Relaxed structures from a DFT study of AlH(CH3)2 adsorbed on Al/Ir-terminated IrAl(110) precovered with 15.6 Ir per nm²

They can include metastable forms and reference structures, such as a clean host or a free molecule. Learned potentials proposed many of the starting structures, and made any amorphous part.

A slab (Al33C2H7Ir48), relaxed in rev-vdW-DF2 with the first 32 atoms held:
90
Lattice="10.4141 0 0 -3.4714 9.8185 0 0 0 27.5" pbc="T T F"
Ir 0.868 1.227 6
Al 3.471 1.227 6
Ir 6.075 1.227 6
Al 8.678 1.227 6
Al 0 3.682 6
Ir 2.603 3.682 6
Al 5.207 3.682 6
Ir 7.81 3.682 6
Ir -0.868 6.136 6
Al 1.736 6.136 6
Ir 4.339 6.136 6
Al 6.943 6.136 6
Al -1.736 8.591 6
Ir 0.868 8.591 6
Al 3.471 8.591 6
Ir 6.075 8.591 6
Al 0 0 8.126
Ir 2.603 0 8.126
Al 5.207 0 8.126
Ir 7.81 0 8.126
Ir -0.868 2.455 8.126
Al 1.736 2.455 8.126
Ir 4.339 2.455 8.126
Al 6.943 2.455 8.126
Al -1.736 4.909 8.126
Ir 0.868 4.909 8.126
Al 3.471 4.909 8.126
Ir 6.075 4.909 8.126
Ir -2.603 7.364 8.126
Al 0 7.364 8.126
Ir 2.603 7.364 8.126
Al 5.207 7.364 8.126
Ir 0.855 1.225 10.19
Ir 6.07 1.217 10.197
Al 8.683 1.228 10.237
Al 3.474 1.255 10.211
Al 0.018 3.695 10.242
Ir 2.618 3.699 10.223
Ir 7.829 3.689 10.249
Al 6.952 6.129 10.25
Ir 6.063 8.578 10.25
Al 5.204 3.687 10.25
Ir -0.867 6.136 10.269
Al 1.769 6.148 10.257
Ir 4.348 6.13 10.252
Al 3.446 8.544 10.259
Al -1.759 8.575 10.262
Ir 0.839 8.585 10.257
Ir 7.703 0.04 12.267
Ir 2.52 0.141 12.26
Ir -0.758 2.441 12.288
Ir 4.38 2.473 12.318
Ir 6.074 4.896 12.287
Ir 0.93 4.952 12.28
Al 7.022 2.482 12.373
Al 1.846 2.586 12.396
Ir 2.634 7.289 12.418
Ir 7.774 7.314 12.357
Al 1.649 9.785 12.383
Al 6.855 9.756 12.407
Al 5.192 7.323 12.475
Al 0.003 7.419 12.464
Al -1.668 4.852 12.615
Al 3.541 4.869 12.969
Ir 6.166 1.151 14.308
Ir 0.923 1.275 14.297
Ir 6.982 3.76 14.527
Ir 6.588 8.313 14.519
Ir 4.023 8.408 14.502
Ir -1.252 8.494 14.462
Ir 1.336 8.472 14.521
Ir 8.788 0.813 14.552
Ir 3.53 0.89 14.562
Ir 1.718 3.862 14.644
Ir 0.171 6.015 14.575
Ir -0.841 3.339 14.721
Ir 5.304 5.908 14.66
Ir 8.032 6.101 14.71
Ir 4.516 3.191 14.997
Ir 2.681 6.347 15.239
H 5.038 3.224 16.523
Al 3.189 4.314 16.694
C 2.41 6.956 17.244
H 2.173 8.03 17.201
H 1.565 6.433 17.715
H 3.314 6.83 17.859
C 2.948 3.977 18.603
H 3.077 2.9 18.794
H 1.949 4.272 18.955
H 3.693 4.518 19.207

A slab (Al33C2H7Ir48), relaxed in rev-vdW-DF2 with the first 32 atoms held:
90
Lattice="10.4141 0 0 -3.4714 9.8185 0 0 0 27.5" pbc="T T F"
Ir 0.868 1.227 6
Al 3.471 1.227 6
Ir 6.075 1.227 6
Al 8.678 1.227 6
Al 0 3.682 6
Ir 2.603 3.682 6
Al 5.207 3.682 6
Ir 7.81 3.682 6
Ir -0.868 6.136 6
Al 1.736 6.136 6
Ir 4.339 6.136 6
Al 6.943 6.136 6
Al -1.736 8.591 6
Ir 0.868 8.591 6
Al 3.471 8.591 6
Ir 6.075 8.591 6
Al 0 0 8.126
Ir 2.603 0 8.126
Al 5.207 0 8.126
Ir 7.81 0 8.126
Ir -0.868 2.455 8.126
Al 1.736 2.455 8.126
Ir 4.339 2.455 8.126
Al 6.943 2.455 8.126
Al -1.736 4.909 8.126
Ir 0.868 4.909 8.126
Al 3.471 4.909 8.126
Ir 6.075 4.909 8.126
Ir -2.603 7.364 8.126
Al 0 7.364 8.126
Ir 2.603 7.364 8.126
Al 5.207 7.364 8.126
Ir 0.866 1.227 10.205
Ir 6.079 1.24 10.231
Al 1.749 6.133 10.237
Al 6.954 6.137 10.239
Al -1.77 8.559 10.193
Ir 0.837 8.597 10.225
Al 3.459 8.593 10.226
Ir 6.036 8.592 10.217
Al 3.478 1.247 10.284
Al 8.689 1.233 10.267
Al 0.025 3.663 10.267
Ir 2.633 3.681 10.268
Al 5.233 3.691 10.256
Ir 7.831 3.686 10.265
Ir -0.849 6.124 10.256
Ir 4.348 6.141 10.253
Ir -1.074 9.792 12.246
Ir 7.714 0.002 12.328
Ir -0.77 2.415 12.342
Ir 0.911 4.909 12.307
Ir 6.113 4.943 12.318
Ir 2.556 7.393 12.275
Ir 7.699 7.413 12.29
Ir 4.488 2.477 12.387
Al 6.75 9.746 12.417
Al 1.579 9.785 12.359
Al 1.87 2.47 12.475
Al 7.096 2.477 12.47
Al -1.65 4.911 12.456
Al 3.546 4.912 12.457
Al -0.054 7.363 12.453
Al 5.171 7.377 12.538
Ir 0.891 1.006 14.318
Ir 6.163 1.003 14.331
Ir 3.551 0.89 14.444
Ir 7.797 5.877 14.54
Ir 2.606 5.957 14.531
Ir 1.325 8.374 14.466
Ir -1.238 8.455 14.495
Ir 6.482 3.623 14.602
Ir 9.078 3.593 14.635
Ir 1.276 3.671 14.606
Ir 5.181 5.886 14.629
Ir -0.034 5.959 14.564
Ir 3.887 8.38 14.562
Ir 3.825 3.594 14.672
Ir 6.642 8.281 14.744
Ir 8.736 0.912 14.953
H 6.885 8.335 16.372
Al 5.085 8.855 16.629
C 8.928 1.59 16.947
H 9.19 2.666 16.931
H 9.738 1.104 17.523
H 7.975 1.506 17.495
C 4.703 8.499 18.505
H 4.596 7.413 18.654
H 3.762 8.977 18.815
H 5.506 8.858 19.166

A slab (Al33C2H7Ir48), relaxed in rev-vdW-DF2 with the first 32 atoms held:
90
Lattice="10.4141 0 0 -3.4714 9.8185 0 0 0 27.5" pbc="T T F"
Ir 0.868 1.227 6
Al 3.471 1.227 6
Ir 6.075 1.227 6
Al 8.678 1.227 6
Al 0 3.682 6
Ir 2.603 3.682 6
Al 5.207 3.682 6
Ir 7.81 3.682 6
Ir -0.868 6.136 6
Al 1.736 6.136 6
Ir 4.339 6.136 6
Al 6.943 6.136 6
Al -1.736 8.591 6
Ir 0.868 8.591 6
Al 3.471 8.591 6
Ir 6.075 8.591 6
Al 0 0 8.126
Ir 2.603 0 8.126
Al 5.207 0 8.126
Ir 7.81 0 8.126
Ir -0.868 2.455 8.126
Al 1.736 2.455 8.126
Ir 4.339 2.455 8.126
Al 6.943 2.455 8.126
Al -1.736 4.909 8.126
Ir 0.868 4.909 8.126
Al 3.471 4.909 8.126
Ir 6.075 4.909 8.126
Ir -2.603 7.364 8.126
Al 0 7.364 8.126
Ir 2.603 7.364 8.126
Al 5.207 7.364 8.126
Ir 0.857 1.235 10.215
Ir 6.063 1.237 10.227
Al 1.752 6.148 10.233
Ir 4.331 6.147 10.238
Al 6.942 6.134 10.234
Al -1.77 8.57 10.196
Ir 0.83 8.594 10.235
Al 3.44 8.573 10.201
Ir 6.035 8.592 10.228
Al 8.685 1.242 10.284
Al 3.487 1.264 10.296
Al 0.026 3.678 10.252
Ir 2.629 3.694 10.26
Al 5.228 3.691 10.275
Ir 7.842 3.679 10.275
Ir -0.865 6.138 10.251
Ir 0.911 4.941 12.286
Ir 6.037 5.016 12.309
Ir 2.571 7.393 12.315
Ir 7.748 7.385 12.302
Ir -1.048 9.79 12.255
Ir 4.147 9.795 12.27
Ir -0.729 2.471 12.399
Al 1.886 2.456 12.414
Al 7.068 2.467 12.428
Al -1.674 4.876 12.435
Al 1.535 9.804 12.38
Al 6.747 9.765 12.367
Ir 4.439 2.567 12.457
Al -0.027 7.347 12.478
Al 5.16 7.348 12.541
Al 3.546 4.919 12.583
Ir 0.955 0.947 14.3
Ir 6.152 0.944 14.328
Ir 3.546 0.806 14.518
Ir 8.771 0.846 14.5
Ir 1.236 3.585 14.506
Ir 6.395 3.576 14.515
Ir 7.772 5.834 14.477
Ir 1.327 8.325 14.514
Ir 6.527 8.336 14.509
Ir -1.265 8.35 14.491
Ir 3.934 8.406 14.536
Ir -0.083 5.864 14.6
Ir 2.506 5.908 14.601
Ir 8.983 3.532 14.72
Ir 5.212 5.919 14.88
Ir 3.788 3.397 15.028
H 3.852 3.236 16.651
Al 3.573 5.231 16.722
C 5.556 6.317 16.995
H 6.59 6.69 16.967
H 4.96 7.104 17.487
H 5.618 5.428 17.662
H 1.814 4.894 18.52
C 2.78 5.42 18.494
H 2.596 6.478 18.734
H 3.42 4.997 19.284

A slab (Al33C2H7Ir48), relaxed in rev-vdW-DF2 with the first 32 atoms held:
90
Lattice="10.4141 0 0 -3.4714 9.8185 0 0 0 27.5" pbc="T T F"
Ir 0.868 1.227 6
Al 3.471 1.227 6
Ir 6.075 1.227 6
Al 8.678 1.227 6
Al 0 3.682 6
Ir 2.603 3.682 6
Al 5.207 3.682 6
Ir 7.81 3.682 6
Ir -0.868 6.136 6
Al 1.736 6.136 6
Ir 4.339 6.136 6
Al 6.943 6.136 6
Al -1.736 8.591 6
Ir 0.868 8.591 6
Al 3.471 8.591 6
Ir 6.075 8.591 6
Al 0 0 8.126
Ir 2.603 0 8.126
Al 5.207 0 8.126
Ir 7.81 0 8.126
Ir -0.868 2.455 8.126
Al 1.736 2.455 8.126
Ir 4.339 2.455 8.126
Al 6.943 2.455 8.126
Al -1.736 4.909 8.126
Ir 0.868 4.909 8.126
Al 3.471 4.909 8.126
Ir 6.075 4.909 8.126
Ir -2.603 7.364 8.126
Al 0 7.364 8.126
Ir 2.603 7.364 8.126
Al 5.207 7.364 8.126
Ir 0.862 1.232 10.206
Ir 6.062 1.228 10.23
Al 8.679 1.233 10.24
Ir -0.859 6.135 10.249
Ir 4.344 6.144 10.243
Al 6.942 6.127 10.243
Al -1.758 8.565 10.194
Ir 0.851 8.589 10.237
Al 3.462 8.577 10.243
Ir 6.046 8.587 10.217
Al 3.483 1.246 10.276
Al 0.025 3.674 10.251
Ir 2.63 3.684 10.261
Al 5.238 3.69 10.268
Ir 7.844 3.677 10.269
Al 1.759 6.146 10.256
Ir -1.02 9.793 12.241
Ir 7.725 0.036 12.295
Ir 0.894 4.912 12.288
Ir 6.052 4.987 12.329
Ir 2.615 7.359 12.348
Ir 7.746 7.382 12.292
Al 6.799 9.758 12.339
Ir -0.804 2.413 12.357
Al 1.85 2.463 12.435
Ir 4.455 2.467 12.396
Al -1.681 4.9 12.431
Al 1.613 9.762 12.385
Al 7.043 2.521 12.481
Al 3.553 4.903 12.474
Al -0.01 7.36 12.471
Al 5.144 7.349 12.628
Ir 0.963 0.963 14.284
Ir 6.141 1.036 14.34
Ir 3.555 0.863 14.482
Ir 7.801 5.929 14.495
Ir -1.254 8.402 14.499
Ir 1.329 8.354 14.522
Ir 6.521 8.389 14.48
Ir 8.798 0.947 14.555
Ir 1.257 3.625 14.573
Ir 9.046 3.608 14.648
Ir -0.049 5.932 14.578
Ir 2.538 5.868 14.573
Ir 3.837 3.578 14.703
Ir 6.485 3.628 14.654
Ir 3.926 8.601 14.826
Ir 5.223 5.886 14.901
H 3.935 8.876 16.412
Al 3.543 6.871 16.583
H 6.719 6.025 17.028
C 5.62 6.059 17.041
H 5.261 5.19 17.614
H 5.422 6.985 17.629
H 1.638 7.161 18.241
C 2.686 6.839 18.338
H 2.69 5.82 18.756
H 3.183 7.505 19.059

A slab (Al33C2H7Ir48), relaxed in rev-vdW-DF2 with the first 32 atoms held:
90
Lattice="10.4141 0 0 -3.4714 9.8185 0 0 0 27.5" pbc="T T F"
Ir 0.868 1.227 6
Al 3.471 1.227 6
Ir 6.075 1.227 6
Al 8.678 1.227 6
Al 0 3.682 6
Ir 2.603 3.682 6
Al 5.207 3.682 6
Ir 7.81 3.682 6
Ir -0.868 6.136 6
Al 1.736 6.136 6
Ir 4.339 6.136 6
Al 6.943 6.136 6
Al -1.736 8.591 6
Ir 0.868 8.591 6
Al 3.471 8.591 6
Ir 6.075 8.591 6
Al 0 0 8.126
Ir 2.603 0 8.126
Al 5.207 0 8.126
Ir 7.81 0 8.126
Ir -0.868 2.455 8.126
Al 1.736 2.455 8.126
Ir 4.339 2.455 8.126
Al 6.943 2.455 8.126
Al -1.736 4.909 8.126
Ir 0.868 4.909 8.126
Al 3.471 4.909 8.126
Ir 6.075 4.909 8.126
Ir -2.603 7.364 8.126
Al 0 7.364 8.126
Ir 2.603 7.364 8.126
Al 5.207 7.364 8.126
Ir 0.863 1.236 10.202
Ir 6.084 1.224 10.25
Ir -0.853 6.129 10.245
Al 1.752 6.144 10.242
Ir 4.347 6.131 10.244
Al 6.954 6.12 10.225
Al -1.75 8.572 10.198
Ir 0.85 8.597 10.226
Ir 6.047 8.582 10.202
Al 8.674 1.229 10.285
Al 3.481 1.251 10.26
Al 0.017 3.675 10.28
Ir 2.615 3.692 10.27
Al 5.227 3.672 10.26
Ir 7.831 3.677 10.266
Al 3.466 8.594 10.254
Ir 2.467 0.015 12.25
Ir 6.109 4.915 12.303
Ir 0.898 4.962 12.327
Ir 2.577 7.381 12.322
Ir 7.753 7.376 12.263
Al 6.833 9.801 12.276
Ir -0.786 2.428 12.367
Ir 4.434 2.432 12.36
Al 5.145 7.348 12.436
Al 1.637 9.766 12.371
Ir 4.289 9.802 12.391
Al 1.851 2.503 12.494
Al 7.08 2.471 12.511
Al -1.673 4.924 12.467
Al 3.542 4.905 12.464
Al -0.052 7.39 12.451
Ir 0.863 1 14.289
Ir 6.376 8.467 14.338
Ir 6.051 1.074 14.383
Ir 3.462 0.869 14.525
Ir 2.507 5.881 14.549
Ir 5.075 5.917 14.542
Ir -1.399 8.412 14.513
Ir 1.212 8.382 14.458
Ir 8.967 3.637 14.647
Ir 1.164 3.653 14.621
Ir 6.411 3.681 14.633
Ir -0.126 5.977 14.569
Ir 7.712 5.978 14.55
Ir 3.759 3.561 14.653
Ir 3.803 8.286 14.822
Ir 8.694 0.982 14.951
H 4.191 7.896 16.325
Al 6.9 0.168 16.548
H 0.051 1.097 16.93
C 9.363 1.043 16.952
H 9 1.949 17.465
H 9.126 0.151 17.564
C 6.311 0.278 18.4
H 5.248 0 18.458
H 6.418 1.304 18.782
H 3.408 9.42 19.056

A slab (Al32Ir48), relaxed in rev-vdW-DF2 with the first 32 atoms held:
80
Lattice="10.4141 0 0 -3.4714 9.8185 0 0 0 27.5" pbc="T T F"
Ir 0.868 1.227 6
Al 3.471 1.227 6
Ir 6.075 1.227 6
Al 8.678 1.227 6
Al 0 3.682 6
Ir 2.603 3.682 6
Al 5.207 3.682 6
Ir 7.81 3.682 6
Ir -0.868 6.136 6
Al 1.736 6.136 6
Ir 4.339 6.136 6
Al 6.943 6.136 6
Al -1.736 8.591 6
Ir 0.868 8.591 6
Al 3.471 8.591 6
Ir 6.075 8.591 6
Al 0 0 8.126
Ir 2.603 0 8.126
Al 5.207 0 8.126
Ir 7.81 0 8.126
Ir -0.868 2.455 8.126
Al 1.736 2.455 8.126
Ir 4.339 2.455 8.126
Al 6.943 2.455 8.126
Al -1.736 4.909 8.126
Ir 0.868 4.909 8.126
Al 3.471 4.909 8.126
Ir 6.075 4.909 8.126
Ir -2.603 7.364 8.126
Al 0 7.364 8.126
Ir 2.603 7.364 8.126
Al 5.207 7.364 8.126
Ir 0.864 1.235 10.216
Ir 6.071 1.235 10.216
Al 1.755 6.136 10.24
Al 6.962 6.136 10.24
Al -1.762 8.567 10.201
Ir 0.839 8.588 10.23
Al 3.445 8.567 10.201
Ir 6.046 8.588 10.23
Al 3.484 1.245 10.284
Al 8.691 1.244 10.283
Al 0.036 3.681 10.256
Ir 2.64 3.683 10.268
Al 5.243 3.68 10.255
Ir 7.847 3.683 10.268
Ir -0.851 6.133 10.255
Ir 4.356 6.133 10.255
Ir 0.926 4.925 12.31
Ir 6.133 4.924 12.31
Ir 2.569 7.371 12.315
Ir 7.776 7.37 12.315
Ir -1.038 9.793 12.256
Ir 4.17 9.793 12.257
Ir -0.714 2.473 12.392
Ir 4.493 2.474 12.392
Al 1.57 9.773 12.373
Al 6.776 9.772 12.374
Al 1.901 2.472 12.468
Al 7.11 2.472 12.468
Al -1.64 4.904 12.473
Al 3.566 4.904 12.473
Al -0.013 7.363 12.476
Al 5.195 7.362 12.477
Ir 0.984 0.98 14.313
Ir 6.191 0.98 14.313
Ir 3.592 0.865 14.485
Ir 8.799 0.865 14.487
Ir -1.223 8.4 14.514
Ir 1.363 8.357 14.509
Ir 3.984 8.4 14.514
Ir 6.57 8.357 14.509
Ir 1.298 3.643 14.604
Ir 6.505 3.641 14.603
Ir 0.001 5.935 14.594
Ir 2.639 5.908 14.564
Ir 5.209 5.933 14.595
Ir 7.845 5.908 14.563
Ir 3.875 3.58 14.692
Ir 9.083 3.58 14.693
